[WC] BiLi9Sb2 in #71 (remark: doubtful: it includes the strain energy of another functional's geometry): E_mix (ref. Li3Sb and Li3Bi, both Fm-3m) = 1.282 meV/atom